{"formula": "InGaAs2", "sg": "Cm", "xc": "DFT-LDA", "formation energy [eV per atom]": -0.26}